With HSE, we obtain for Al8 Au1(001) (I4/mmm) (thickness t = 8.0 Å) a work function Φ of 4.48 eV.
With GGA-PBEsol, we obtain for Ca2 Pd3(110) (Cmce) (thickness t = 4.7 Å) a work function Φ of 3.70 eV.
Calculations on Al1 Au1 C2 V4(11-20) (P-6m2) (thickness t = 5.8 Å) with GGA-PBEsol yield a work function Φ of 4.05 eV.
With r²SCAN, we obtain for neutral antisite gallium on the selenium sublattice in a sheet of GaSe (gallium(II) selenide) (36-atom supercell) (remark: doubtful) a work function Φ of 4.96 eV.
Calculations on Ge2 La1 Rh1 Zn1(100) (I-4m2) (thickness t = 8.3 Å) with r2SCAN+SOC yield a work function Φ of 3.61 eV.
With r²SCAN, we obtain for Co7 Fe1(11-20) (P-6m2) (thickness t = 3.7 Å) a work function Φ of 4.35 eV.
Calculations on Co1 Sc2 Si2(100) (P4/mbm) (thickness t = 6.1 Å) with HSE yield a work function Φ of 3.34 eV.
Calculations on Au1 Cu1 Pd4(101) (P4/mmm) (thickness t = 10.7 Å) with r2SCAN+SOC yield a work function Φ of 4.85 eV.
With HSE, we obtain for Rh5 W1(010) (Amm2) (thickness t = 8.2 Å) a work function Φ of 4.34 eV.
With r2SCAN+D3(BJ), we obtain for the (010) surface of GeSiCSn (Pmm2) (13.2 Å film) a work function Φ of 4.26 eV.
With GGA-PBEsol, we obtain for Cu1 Ni1 Te1(110) (F-43m) (thickness t = 6.1 Å) a work function Φ of 4.85 eV.
With r²SCAN, we obtain for the (11-20) surface of RuPt (R-3m) (8.1 Å film) a work function Φ of 5.01 eV.
Calculations on Au4 In2 Sb1(11-20) (R-3m) (thickness t = 7.2 Å) with GGA-PBEsol yield a work function Φ of 4.44 eV.
Calculations on the (100) surface of LaInO (P4/nmm) (10.1 Å film) with GGA-PBEsol yield a work function Φ of 2.35 eV.
Calculations on the (100) surface of Sr3Mg2Zn7 (C2/m) (9.3 Å film) with SG4 yield a work function Φ of 2.96 eV.
Calculations on a nanosheet of Nb1 Se6 Zr2 with r2SCAN+D3(BJ)-ATM yield a work function Φ of 5.18 eV.
With DFT-LDA, we obtain for Au1 Sn1(100) (Pnma) (thickness t = 13.0 Å) a work function Φ of 4.63 eV.
With BEEF-vdW, we obtain for Hf1 Mg1 Zn1(100) (P4/nmm) (thickness t = 8.0 Å) a work function Φ of 3.77 eV.
Calculations on In7 Mg2(0001) (P-31m) (thickness t = 14.6 Å) with r²SCAN (remark: doubtful: the k-mesh, or the interpolation on it, may be too coarse) yield a work function Φ of 4.16 eV.
Calculations on the (001) surface of BaIrIn2 (Cmcm) (16.1 Å film) with GGA-PBEsol yield a work function Φ of 3.64 eV.
With GGA-PBEsol, we obtain for Al1 Au1 Ca1 Mg1(100) (C2/m) (thickness t = 10.3 Å) a work function Φ of 2.56 eV.
With GGA-PBEsol, we obtain for Ag2 Ba3 Mg1(110) (P4/mmm) (thickness t = 5.7 Å) a work function Φ of 2.28 eV.
Calculations on As6 Ca3 Hf2 Y1(010) (C2/m) (thickness t = 17.8 Å) with HSE yield a work function Φ of 4.70 eV.
With DFT-LDA, we obtain for Ga2 O1 Y4(100) (I4/mmm) (thickness t = 4.5 Å) (remark: doubtful: the cells may differ in a second way, such as a distortion that only some of them made, so their differences needn't come from the stated change) a work function Φ of 2.84 eV.
Calculations on Ni1 Pd2(010) (Immm) (thickness t = 9.2 Å) with r2SCAN+rVV10 yield a work function Φ of 4.89 eV.
Calculations on Mo3 Ti1(110) (Fm-3m) (thickness t = 4.4 Å) with DFT-LDA yield a work function Φ of 4.93 eV.
With DFT-LDA, we obtain for Mo1 W1(111) (Fd-3m) (thickness t = 7.3 Å) a work function Φ of 4.03 eV.
Calculations on the (10-10) surface of Cs3Rb2AuBi2 (R-3m) (9.1 Å film) with optB88-vdW yield a work function Φ of 2.10 eV.
With GGA-PBEsol, we obtain for Au2 Ga5(001) (C2/c) (thickness t = 7.4 Å) a work function Φ of 4.37 eV.
Calculations on Al1 Mg1 Y4 Zn2(10-10) (R-3m) (thickness t = 4.4 Å) with r²SCAN yield a work function Φ of 3.26 eV.
Calculations on a (101)-oriented film of Fe1 Pd1 Pt4 (around 11 angstroms thick, outermost platinum swapped out for gold) with GGA-PBEsol yield a work function Φ of 5.21 eV.
Calculations on the (100) surface of MnNi3 (I4/mmm) (3.5 Å film) with vdW-DF2 (remark: not the ground state) yield a work function Φ of 4.22 eV.